Simulation summary

crystal  space group  method  result
Cs5HBr3F  Cm  r²SCAN  effective mass of electrons 1.05 m_e
Sn3C  R-3m  LDA  V/N 21.9 Å³ per atom